Computed values

Calculations on the reactant complex of the gas-phase abstraction Ru(EtCp)2 + CH3 → Ru(cyclo[C(CH2CH2)CHCHCHCH])(EtCp) + CH4 (doublet) with PW6B95-D3(BJ)//ωB97X-D3(BJ) (remark: not checked against measurements) yield an enthalpy at 298 K relative to the separated reactants of -7.3 kJ/mol. Calculations on an In atom (with a share of the trapped electrons; neighbours O at 2.07, 2.08, 2.11 and 2.19 Å; nearest metal In at 3.15 Å; 3.18 Å from the defect) at interstitial H (charge -1; as a hydroxyl; nearest metals In at 2.4 Å, In at 2.7 Å, In at 2.7 Å, In at 2.8 Å and In at 3.0 Å) in amorphous In-Ga-O with In:Ga = 1:2 with HSE06 ΔSCF on r²SCAN geometries (remark: not checked against measurements; a learned potential made the glass; it may ionize in a larger cell; metals trap two of the electrons, and in HSE06 such forms are almost never as stable as charge +1; includes a lasting rearrangement of the glass; without the cell's charged background, about 0.2 eV higher per unit of positive charge) yield a core-level In 3d binding-energy shift (relative to its element's mean in the defect-free film) of -0.27 eV. Calculations on a Mo atom (in C8H22MoN4; bonded to H and 4 N, and to 2 W of the surface) of reacted Mo(NMe2)4 (split into C8H22MoN4 (on W) and 2 × H (on W)) on pristine W(110) (coverage 0.88 per nm²) with r²SCAN on r²SCAN+rVV10 geometries (remark: other products may be lower) yield a Bader charge of Mo (ground state) of 1.34 e, a Bader charge of Mo (with the core hole, counting its charge) of 0.88 e and an adsorbate's gain of Bader electrons with the core hole (which overstates the charge transfer) of 1.20. With B2GP-PLYP-D3(BJ)//ωB97X-D3(BJ), we obtain for the gas-phase dissociation HiPr-fmd → CH3CHNCHNHCH(CH3)2 + CH3 (parent molecule: N,N'-diisopropylformamidine) (remark: not checked against measurements) a bond dissociation energy at 0 K of 3.23 eV. With LAK + defect scattering theory, we obtain for a substitutional palladium atom in cubic Rh (Fm-3m) a residual resistivity in the dilute limit of 0.731 μΩ cm per at.%. Calculations on an isolated [001] wire in vacuum, 0.48 nm in diameter, of orthorhombic TiSi (Pnma) (6 atoms per repeat, as Ti3Si3) with PBEsol on rescaled r²SCAN geometries (remark: partly reconstructed from the ideal cut; functionals differ widely on its moments) yield a largest atomic magnetic moment of 0.00 μB. With unimolecular rate theory on PBE0-D3(BJ), we obtain for gaseous Al(Me-amd)(CH3)2 (10 Pa in 100 Pa of N2, Me-amd: N,N'-dimethylacetamidinate) (remark: the same calculation in ωB97M-V missed its lab check on main-group rates) a log10 of an upper bound on the total one-step unimolecular decomposition rate in s⁻¹ (100 °C) of -21.2, a log10 of an upper bound on the total one-step unimolecular decomposition rate in s⁻¹ (200 °C) of -13.7, a log10 of an upper bound on the total one-step unimolecular decomposition rate in s⁻¹ (300 °C) of -8.9, a log10 of an upper bound on the total one-step unimolecular decomposition rate in s⁻¹ (400 °C) of -5.3 and a temperature at which an upper bound on the total one-step unimolecular decomposition rate reaches 0.01 s⁻¹ of 515 °C. With rev-vdW-DF2, we obtain for N2H4* + Cl* → NH2NH* + HCl* on Ru(0001) (6.9 Cl/nm² precoverage) (1.02 nm² cell) (remark: not checked against measurements; an adsorbed state may be short-lived) a reaction energy (each species adsorbed separately) of 1.07 eV.